HISS predicts that In incorporated on the Ga sublattice paired with interstitial N in GaN (net magnetization 2 μB (q = +1), 1 μB (q = 0), metastable geometry for q = 0) (remark: the pair isn't bound at some charges) has a ΔQ (+1/0) of 3.06 amu^½ Å and a largest shift in atomic position between the relaxed +1 and 0 charge states of 0.40 angstrom.
DD-r²SCAN predicts that P on C's site next to a vacancy of C in 4H-SiC [P63mc] (on the hexagonal site of C and the quasi-cubic site of C, net spin 1 μB at charge +2 and 0 μB at charge +1, in a metastable form at charge +2) has a ΔQ (+2/+1) of 1.70 amu^½ Å and a largest shift in atomic position between the relaxed +2 and +1 charge states of 0.18 angstrom.
HSE06 gives Bi at a substitutional site paired with Pt at a substitutional site in Si (total magnetic moment 0 μB for q = +1 and 1 μB for q = 0) (remark: the spin is unsure) a ΔQ (+1/0) of 8.28 amu^½ Å and a largest shift in atomic position between the relaxed +1 and 0 charge states of 0.39 angstrom.
HSE06 gives interstitial H next to interstitial O in bixbyite In2O3 [Ia-3] (net spin 1 μB at charge +2 and 0 μB at charge +1, in a metastable form at charge +2) (remark: the pair isn't bound at some charges) a ΔQ (+2/+1) of 3.13 amu^½ Å and a largest shift in atomic position between the relaxed +2 and +1 charge states of 0.47 angstrom.
HISS predicts that As incorporated on the Ge sublattice in rutile GeO2 (total magnetic moment 1 μB for q = 0 and 0 μB for q = -1) (remark: one charge is never the lowest (negative U)) has a ΔQ (0/-1) of 1.37 amu^½ Å and a largest shift in atomic position between the relaxed 0 and -1 charge states of 0.12 angstrom.
HSE06 predicts that interstitial O near the interface of HfO2 on Si(001) (0.7 Å into the Si from interface 1, the upper (001) face of Si against HfO2, bonded to 2 Hf + 1 Si at charge 0, bonded to 3 Hf at charge -2) (remark: one site in one model; one charge is only metastable; includes a wider rearrangement of the stack; its rebonding leaves an atom further out short of a bond; the defect moves or rebonds away from this site; not converged with the cell's size; its depth differs with its charge; this method missed its lab check; includes rebonding) has a ΔQ (0/-1) of 23.6 amu^½ Å.
HSE06 gives Au incorporated on the Hf sublattice in HfZrO4 [Pc, #7] (total magnetic moment 0 μB for q = +1 and 1 μB for q = 0) a ΔQ (+1/0) of 4.33 amu^½ Å and a largest shift in atomic position between the relaxed +1 and 0 charge states of 0.51 angstrom.
HSE06 predicts that V_O near the interfaces of a HfO2/SiO2 bilayer on Si(001) (a-HfO2, 3.6 Å from interface 3 = 2nd SiO2/HfO2 interface, 3×Hf coordination) (remark: one site in one model; not converged with the cell's size; a lower structure may be missing; this method missed its lab check; includes rebonding) has a ΔQ (+2/0) of 20.2 amu^½ Å.
HSE06 gives O_i point defect near the SiO2-on-Si3N4 interface (interface 1, 5.8 Å into a-SiO2, charge 0: bonded to 1 O + 1 Si, charge -2: bonded to 2 Si) (remark: one site in one model; the defect moves or rebonds away from this site; its depth differs with its charge; this method missed its lab check; includes rebonding) a ΔQ (0/-2) of 17.9 amu^½ Å.
HISS predicts that a vacancy of N next to interstitial H in beta-Si3N4 [P63/m] (on the N site with 3 Si neighbours at a mean 1.73 Å, net spin 1 μB at charge +1 and 0 μB at charge 0, in a metastable form at charge 0) (remark: one charge is never the lowest (negative U)) has a ΔQ (+1/0) of 2.74 amu^½ Å and a largest shift in atomic position between the relaxed +1 and 0 charge states of 0.30 angstrom.
HSE06 gives N_O near the a-HfO2/a-InGaZn4O7 interface (site in the amorphous HfO2 film, 2.8 Å off interface 2, bonds to 3 hafnium and 1 zinc) (remark: one site in one model; a metastable level; includes a wider rearrangement of the stack; not converged with the cell's size; this method missed its lab check; includes rebonding) a ΔQ (+4/+3) of 22.2 amu^½ Å.
HSE06 predicts that Fe incorporated on the Ti sublattice in rutile (TiO2) (total magnetic moment 4 μB for q = +2 and 3 μB for q = +1) (remark: one charge is never the lowest (negative U); the spin is unsure; depends on the cell's size) has a ΔQ (+2/+1) of 2.61 amu^½ Å and a largest shift in atomic position between the relaxed +2 and +1 charge states of 0.19 angstrom.